Simulation summary

In2SSe2 quintuple layer of α-In2Se3 type (Se-In-S-In-Se from the top), relaxed from a polar starting structure with the fourfold-coordinated metal at the bottom and the sixfold-coordinated one on top by r²SCAN+rVV10 (remark: not checked against measurements) -> height difference h between the uppermost and lowermost atomic planes 6.56 Å, Δz of the middle anion above the metals' average 0.399 Å, 2D polarization P_z (+z upward, normal to the layers) -13.33 pC/m, ΔV (vacuum above minus vacuum below) -1.506 V